DFT results

With PBE, we obtain for the (111) surface of L12 AlCu3 (space group Pm-3m) (6.4 Å film) a work function φ of 4.78 eV.

Calculations on a (100)-oriented surface of VO<sub>2</sub>(B) (11.5 Å thick) with PBE yield a work function φ of 4.61 eV. When VO2 (P21/c) is measured, the work function is 4.81 eV.